Calculated properties

tetragonal Ba1 Nd5 Te8 (I-4, No. 82) | r2SCAN+rVV10 | incompressibility 53 GPa
rhombohedral B9 C14 K4 N5 (R3, No. 146) | r²SCAN | incompressibility 89 GPa